Calculated properties

Calculations on an O monovacancy adjacent to antisite N on the O sublattice (VO–NO) in sinoite (disilicon dinitride oxide) (charge +1, atom: N with 2 Si at 1.61 Å, part of the defect) with r²SCAN yield a N Bader charge q (ground state) of -2.22 e and a Δq<sub>Bader</sub>(N) relative to the pristine bulk of 0.09 e.
With r2SCAN with HSE06 band edges, we obtain for a Br dopant on a Ge site (BrGe) in zincblende Ge<sub>0.5</sub>Si<sub>0.5</sub> (F-43m) (dopant-favourable growth limit, (Δμ_Br, Δμ_Ge) = (-1.15, 0) eV with respect to the elements) (remark: a lower state may be missing; not checked against measurements) an E<sub>f</sub>(q = +1, E<sub>F</sub> = E<sub>VBM</sub>) of 3.94 eV, an E<sub>f</sub>(q = 0, E<sub>F</sub> = E<sub>VBM</sub>) of 4.65 eV and a defect formation energy with E<sub>F</sub> halfway between the VBM and CBM of 4.49 eV.
With r2SCAN+rVV10, we obtain for Mo(NMe2)4 adsorbed on Si(100)-(2×1), with one H on each dimer atom (coverage 0.85 per nm², intact) (remark: the gap nearly closes, so it's sensitive to the cell and method) a shortest non-bonded adsorbate H to surface H distance of 2.27 Å.
Calculations on the etch step (*O)Si(OH)3 + H2O(g) → *OH + Si(OH)4(g) (H2O breaking the last Si-O back bond; once the site has reacted with 2 H2O) on noncrystalline SiO<sub>2</sub> surface with 4.1 OH per 100 Å² (Si site with initial Si-O bond lengths of 1.61, 1.61, 1.63 and 1.65 Å, cleavage of the 1.63 Å bond, 1.45 nm² surface cell) with RPBE//r2SCAN+rVV10 (remark: r2SCAN+rVV10 missed its lab check on barriers; one patch of a glass that a learned potential made; one site of one small amorphous model; the surface is metastable, as it has a lower form) yield an activation barrier relative to the adsorbed reactants of 2.04 eV, a ΔE‡ measured from the separated reactants of 1.64 eV and an energy barrier for the back reaction from the adsorbed product complex of 1.85 eV.
With PBE0-D3(BJ)//ωB97X-D3(BJ), we obtain for the gas-phase dissociative ionization e⁻ + GeMe(NMe2) → Ge(NMe2)⁺ + CH3 + 2 e⁻ (remark: not checked against measurements) an E<sub>th</sub> (thermochemical, 0 K) of 9.15 eV.
With HSE06 on r2SCAN geometries, we obtain for a Ga atom (neighbours O at 1.82, 1.84, 1.86 and 1.87 Å; nearest metal Zn at 2.98 Å; 1.94 Å from the defect) at an O vacancy (charge +2; the missing O was bonded to 1 In and 2 Ga; nearest metals Ga at 1.9 Å, Ga at 2.2 Å, In at 2.3 Å, Zn at 2.8 Å and Zn at 2.9 Å) in non-crystalline InGaZnO<sub>4</sub> (remark: such values missed their lab check; a learned potential made the glass; the sign means little, as η is near 1) a nuclear quadrupole coupling constant C_Q of ⁷¹Ga of 10.8 MHz and an asymmetry parameter η of the electric field gradient tensor of 0.95.
With CCSD(T)//ωB97X-D3(BJ), we obtain for the reaction AsCl<sub>2</sub>Br(g) + e⁻ → AsClBr⁺(g) + Cl(g) + 2e⁻ (remark: not checked against measurements) an E<sub>th</sub> (thermochemical, 0 K) of 11.57 eV.
With r2SCAN+rVV10, we obtain for o-ZrO<sub>2</sub> (Pca2₁, polar) ((111) film, 0% biaxial strain, homogeneous switching with exchange of the polar and spacer layers) (remark: not checked against measurements) an energy barrier to polarisation reversal, ΔE<sub>b</sub> of 42.6 meV per formula unit, a half of the polarisation reversal 2P_s along the c-axis of 53.7 μC/cm2 and a P<sub>s</sub> along the film normal of 31.3 μC/cm2.
Calculations on a C atom (in C3H9Si; bonded to 3 H and Si; one of 3 alike) of reacted SiMe3Cl (split into C3H9Si (on O) and Cl (on Hf)) on (001)-oriented monoclinic HfO<sub>2</sub> after surface hydroxylation (7.6 × 10¹⁴ OH/cm² in bridging sites) (0.95 nm⁻² coverage) with r2SCAN on r2SCAN+rVV10 geometries (remark: other products may be lower) yield a ground-state QTAIM charge of C of -0.75 e, a C Bader charge (core-hole state, incl. hole charge) of -1.42 e, a Bader electrons gained by the adsorbate upon core-hole creation (overestimates the charge transfer) of 0.11 and a full span of initial-state C 1s XPS shifts within the set of like atoms (highest − lowest) of 0.32 eV.
Calculations on the gas-phase dissociation SiHMe(OEt)⁻ → SiMe(OEt) + H⁻ with ωB97M-V//ωB97X-D3(BJ) (remark: not checked against measurements) yield a D(0 K) of 2.51 eV.
With r2SCAN on HSE06 geometries, we obtain for a Ge monovacancy (VGe) in rutile germanium dioxide (P4<sub>2</sub>/mnm) (charge 0, spin 1, about Cs symmetry, nucleus: Ge with 6 O at 1.78 to 2.13 Å, 2.83 Å from the atom with the most spin) (remark: a lower, rearranged state exists; the state is in doubt; the ground state is unsure; the isotropic part lacks core polarization) an isotropic hyperfine coupling A<sub>iso</sub> of the ⁷³Ge nucleus of -0.77 MHz and an anisotropic ⁷³Ge hyperfine coupling constant b (A∥ = a + 2b) of -0.56 MHz.
Calculations on Y2Ni2In (Cmmm) (r2SCAN structure, axes c < a < b) with PBEsol + Boltzmann transport with a constant mean free path (remark: the same calculation in r2SCAN missed its lab check; a component's sign depends on the scattering that is assumed; so anisotropic that a polycrystal's value can lie far from the mean) yield a weak-field ordinary Hall coefficient at 295 K with the magnetic field along the a axis of -2.55 ×10⁻¹⁰ m³/C, an ordinary R<sub>H</sub> at 295 K (H ∥ b, low-field limit, negative if electron-like) of 0.538 ×10⁻¹⁰ m³/C, a normal Hall coefficient at 295 K in a weak magnetic field parallel to c (negative for n-type conduction) of 0.210 ×10⁻¹⁰ m³/C and a 295 K ordinary Hall coeff. (low field, avg. over directions, − for electrons, + for holes) of -0.602 ×10⁻¹⁰ m³/C.
With r2SCAN on r2SCAN+rVV10 geometries, we obtain for a surface O atom (bonded to 2 Al, and to Mo of the adsorbate; 0.1 Å below the adsorbate-free surface's top heavy atom) beside the adsorbed product of the step MoCl5 → MoCl4* + Cl* on clean α-Al<sub>2</sub>O<sub>3</sub>(0001) (0.73 nm⁻² coverage) (remark: the product may have lower forms) a ground-state QTAIM charge of O of -1.23 e and an O Bader charge (core-hole state, incl. hole charge) of -0.81 e.
Calculations on a N dopant on an O site (NO) in rutile tin dioxide (charge state +3, total spin 1, approximate point group C1) with r2SCAN on HSE06 geometries (remark: such values missed their lab check; this charge is never the stable one; not corrected for spin contamination) yield a spin-spin contribution to the zero-field splitting D of 32731 MHz and a spin-spin ZFS parameter abs(E<sub>SS</sub>) of 554 MHz.
Calculations on AlB2-type magnesium diboride with r2SCAN + Boltzmann transport (remark: this method missed its lab check) yield a ρ<sub>ph</sub> along the a axis at 295 K of 6.38 μΩ·cm, a c-axis phonon-limited resistivity at 295 K of 6.01 μΩ·cm and a phonon-limited electrical resistivity at 295 K, averaged over directions of 6.25 μΩ·cm.
Calculations on Ca/Ti co-substituted wurtzite AlN with cation-site fractions of 8.33% Ca and 8.33% Ti ((0001) film, in-plane biaxial strain -1%, a single quasi-random Al<sub>40</sub>Ca<sub>4</sub>Ti<sub>4</sub>N<sub>48</sub> configuration) with r2SCAN+rVV10 (remark: not checked against measurements) yield an a-axis length of 3.148 Å and a c-axis length of 5.059 Å.
With GGA-PBEsol, we obtain for interstitial Be diffusion in beta-silicon nitride (P6<sub>3</sub>/m) (path: the lowest for long-range travel along one line, charge +2) (remark: a rival form or path lies close; not checked against measurements) a volume of migration, defined as +∂E<sub>m</sub>/∂p of -3.6 Å3, a rate of change of the diffusion barrier with equibiaxial tensile strain in the (001) plane of 55 meV/%, a minimum strain derivative of the migration barrier over orientations, uniaxial stress along [100] (tensile strain positive) of -27 meV/% and a max. dE_m/dε over orientations (uniaxial stress ∥ [100], tensile ε > 0) of 76 meV/%.
Calculations on a Ni dopant on a Ga site (NiGa) in gallium nitride (total spin moment of 3 μB in the 0 charge state and 2 μB in the -1 charge state) with r²SCAN (remark: such energies were too low in their lab check) yield a vertical emission energy for radiative electron capture at charge state 0 of 0.40 eV, a vertical photoionisation energy for electron release from charge state -1 of 1.31 eV, a vertical PL energy, valence band hole captured by the defect at q = -1 of 1.06 eV and a vertical optical transition energy for hole ionization at q = 0 of 1.97 eV.
Calculations on Rh(CH<sub>2</sub>CHCH<sub>2</sub>)<sub>3</sub> on Rh(111) with 3.2 preadsorbed CH<sub>2</sub>CHCH<sub>2</sub> per nm² (lateral cell area: 1.57 nm²) with rev-vdW-DF2 yield a q<sub>ads</sub> (Bader) of 0.00 e, a Δφ on adsorption of -0.07 eV and a highest-frequency harmonic mode of the adsorbate of 3126 1/cm.
With LAK on r2SCAN geometries, we obtain for Ge (Fd-3m) with In on 1.56% of the Ge sites (6.8×10²⁰ cm⁻³) (periodic array of neutral dopants, at the undoped r2SCAN lattice, no spin-orbit coupling, conduction band edge taken at L) (remark: not checked against measurements) a band velocity renormalization v/v<sub>undoped</sub> at the Fermi surface (corrected for Brillouin-zone folding) of 0.99, an unfolded spectral weight at the Fermi wave vector k<sub>F</sub> of 85 %, an In-projected weight of the band at E<sub>F</sub> of 5.3 % and a replaced-atom character of the undoped band at the Fermi surface of 1.6 %.
Calculations on a Ga atom (bonded to 4 O at 1.80 to 1.88 Å) in amorphous indium gallium zinc oxide with an atomic ratio of In:Ga:Zn = 1:1:2 (undefected host, quenched structure no. 1) with LAK on r2SCAN geometries (remark: such values missed their lab check; a learned potential made the glass) yield a nuclear quadrupole coupling constant C_Q of ⁷¹Ga of 19.7 MHz.
Calculations on the gas-phase abstraction SiH3CH3 + OH → SiH3CH2 + H2O with PBE0-D3(BJ)//ωB97X-D3(BJ) (remark: the same calculation in ωB97M-V missed its lab check on activation energies) yield a Δ‡H at 298 K (doublet PES, referenced to separated reactants) of -9.8 kJ/mol.
Calculations on gaseous PH(OMe) (name: hydrido(methoxo)phosphorus) with r2SCAN-D4//ωB97X-D3(BJ) (remark: not checked against measurements) yield a first vertical ionization energy of 8.28 eV, an IE_ad of 8.05 eV, a vertical electron affinity (VEA) of 0.40 eV, an EA_adiab of 0.72 eV and an E(neutral) − E(anion) at the anion's equilibrium geometry of 0.95 eV.
With CCSD(T)//PBE0-D3(BJ), we obtain for the gas-phase reaction Al(CH3CH(CH2)CH3)2Cp → AlH(CH3CH(CH2)CH3)Cp + CH3C(CH2)CH3 (remark: the same calculation in ωB97M-V missed its lab check) a reaction enthalpy at 298 K of 101.9 kJ/mol.
Calculations on Ni(tmeda)Cl2 adsorbed on Ni/Si-terminated NiSi(111) (tmeda: tetramethylethylenediamine) with rev-vdW-DF2 yield a shortest adsorbate-to-substrate Ni–Si bond distance of 2.51 Å, a shortest adsorbate-to-substrate Cl–Si bond distance of 2.19 Å, a maximum Ni-N bond length within the adsorbate of 2.21 Å, a maximum C-N bond length within the adsorbate of 1.49 Å, a length of the C–C bond in the adsorbed state of 1.51 Å and a maximum Ni-Cl bond length within the adsorbate of 2.45 Å.
Calculations on the reaction Si2H6* → SiH3SiH2* + H* on Si-terminated Mo3Si(110) with harmonic transition-state theory on rev-vdW-DF2 (remark: this method missed its lab check on barriers; an adsorbate has partly split; the barrier may be too low, as DFT didn't follow the whole path) yield a decadic logarithm of the forward rate coefficient in s⁻¹ at 200 °C of 11.1, a decadic logarithm of the forward rate coefficient in s⁻¹ at 300 °C of 11.6, a decadic logarithm of the forward rate coefficient in s⁻¹ at 400 °C of 12.0 and a log10(k<sub>rev</sub>/s⁻¹) at 300 °C, per site at unit coverages of 8.3.
Calculations on a C atom (in C6H6N; bonded to H and 2 C, and to 2 Mo of the surface; one of 2 alike) of the adsorbed product of the step aniline → NHPh* + H* (aniline dissociates at a bond to H) on clean Mo(110) (0.89 nm⁻² coverage) with r2SCAN on r2SCAN+rVV10 geometries (remark: the product may have lower forms) yield a ground-state QTAIM charge of C of -0.17 e, a C Bader charge (core-hole state, incl. hole charge) of -1.25 e, a Bader electrons gained by the adsorbate upon core-hole creation (overestimates the charge transfer) of 0.82 and a full span of initial-state C 1s XPS shifts within the set of like atoms (highest − lowest) of 0.05 eV.
With B2GP-PLYP-D3(BJ)//ωB97X-D3(BJ), we obtain for the gas-phase dissociative electron attachment e⁻ + MoCpCl2 → MoCpCl + Cl⁻ (remark: not checked against measurements) an E<sub>th</sub> (thermochemical, 0 K) of 0.28 eV.
Calculations on the reaction [C4H6O]H* + RuO4 → [C4H6O]ORuO2(OH)* at a full inhibitor layer of butanal (bound by butanal → C4H7O* + ½ H2; 3.8 per nm²) on bare Ru(0001) (1.57 nm² cell) with r2SCAN+rVV10 (remark: not checked against measurements; its electronic state is in doubt; the adsorbed precursor is ionized, so this holds only at about one per cell) yield an activation energy from the adsorbed state of 0.48 eV.
With RPBE, we obtain for H substituting for Rh in an off-center position in rhodium aluminide (Pm-3m) (remark: not checked against measurements) a formation energy above that of the most favorable H site, at the Rh-rich extreme where the formation energy of a native defect falls to zero of 1.57 eV, a formation energy above that of the most favorable H site, at the Al-rich extreme where the formation energy of a native defect falls to zero of 0.00 eV and a formation energy above that of the most favorable H site, for chemical potentials at the middle of their allowed range of 0.08 eV.
With HSE06+rVV10 on r2SCAN+rVV10 geometries, we obtain for single Pd adatom on a free-standing pristine GaS monolayer (remark: the same calculation in r2SCAN+rVV10 missed its lab check) an E<sub>b</sub> at the lowest-energy site, relative to the free atom (positive = bound) of 2.94 eV and a ΔE<sub>TS</sub> for atom permeation, referenced to the gas-phase atom of -1.38 eV.
With RPBE on rescaled r2SCAN geometries, we obtain for a free-standing 0.31 nm thick (111) film of CoSi2 (Fm-3m) (3 atomic layers, both faces Si-terminated and cut 0.77 Å above the next Co layer, 300 K, current along [10-1]) (remark: not checked against measurements) a width-normalised ballistic conductance for a chemical potential shift of -0.2 eV of 4.91 G₀/nm, a width-normalised ballistic conductance for a chemical potential shift of -0.1 eV of 4.59 G₀/nm, a width-normalised ballistic conductance for a chemical potential shift of +0.1 eV of 4.03 G₀/nm and a width-normalised ballistic conductance for a chemical potential shift of +0.2 eV of 3.77 G₀/nm.